DFT results

[PBE+SOC] ordered In0.5Al0.5Sb (#160), under an applied pressure of 1 GPa (remark: doubtful: the gap is so narrow that the bands may be crossed or inverted): calculated direct band gap = 0.064 eV
[PET-OMat-S (machine-learned potential)] ordered Ge0.5Si0.5O2 (#65) (remark: without LO-TO splitting): highest Γ-point phonon frequency = 840 1/cm
[DFT (r2SCAN)] Co2P (#62) (remark: doubtful): electronic DOS in a window of about ±0.4 eV centered on the Fermi energy = 0.881 states/eV per atom
[WC] PtCu6 (#166), under an applied pressure of 2.5 GPa: calculated E_gap = 0.00 eV